According to HSE03, tetragonal NbRh3Ga2 intermetallic (space group P4/mmm) (remark: without LO-TO splitting) has a top optical phonon of 249 cm⁻¹. At the PET-MAD-S 1.6 (machine-learned potential) level, monoclinic Mg2CdSc6In3 intermetallic (space group C2/m) (ε_biax = -1.2% in the (100) plane) (remark: without LO-TO splitting) shows a top optical phonon of 282 cm⁻¹. At the PET-MAD-S 1.6 (machine-learned potential) level, rhombohedral Ag8SF6 (space group R-3) (remark: without LO-TO splitting) shows a top optical phonon of 346 cm⁻¹. At the DFT-PBEsol level, tetragonal MgZnSSe (space group P-4m2) (ε_biax = +3% in the (001) plane) (remark: without LO-TO splitting) shows a top optical phonon of 357 cm⁻¹. At the DFT (r2SCAN) level, orthorhombic TaMo5 intermetallic (space group Cmmm) (+2% (001) biaxial strain, out-of-plane dimension fixed) (remark: without LO-TO splitting) shows a top optical phonon of 260 cm⁻¹. According to hybrid DFT (HSE06), NbPtCu4 (space group F-43m) (remark: without LO-TO splitting) has a top optical phonon of 372 cm⁻¹. At the hybrid DFT (HSE06) level, orthorhombic calcium bismuth oxide (Ca4Bi6O13) (space group Amm2) (under 5 GPa) (remark: without LO-TO splitting) shows a top optical phonon of 706 cm⁻¹. According to MACE-MPA-0 (machine-learned potential), cubic Mn2CoAl intermetallic (space group F-43m) (-0.5% uniaxial deformation along [001]) (remark: without LO-TO splitting) has a top optical phonon of 279 cm⁻¹. At the SevenNet-l3i5 (machine-learned potential) level, CsRb3Ni2O4 (space group Amm2) (remark: without LO-TO splitting) shows a top optical phonon of 815 cm⁻¹. According to DFT (r2SCAN), monoclinic Rb2NaRhI4Br2 (space group C2/m) (remark: without LO-TO splitting) has a top optical phonon of 234 cm⁻¹. At the DFT-PBEsol level, triclinic lanthanum lutetium sulfide (LaLu3S8) (space group P1) (remark: without LO-TO splitting) shows a top optical phonon of 497 cm⁻¹. At the HISS level, orthorhombic V5Al intermetallic (space group Cmmm) (under 10 GPa) (remark: without LO-TO splitting) shows a top optical phonon of 428 cm⁻¹. According to MACE-MPA-0 (machine-learned potential), HfGaSe (space group P4/nmm) (remark: without LO-TO splitting) has a top optical phonon of 179 cm⁻¹. According to DFT-PBEsol, CdBr3 (space group C2) (remark: without LO-TO splitting) has a top optical phonon of 201 cm⁻¹. At the PET-MAD-S 1.6+D3(BJ) (machine-learned potential) level, monoclinic Zn6Te5S (space group Cm) (ε_biax = +2% in the (001) plane) (remark: without LO-TO splitting) shows a top optical phonon of 271 cm⁻¹. At the DFT (r2SCAN) level, LaCoZn (space group P-6m2) (remark: doubtful: a missing or small moment may come from starting with too little spin, or none; without LO-TO splitting) shows a top optical phonon of 212 cm⁻¹.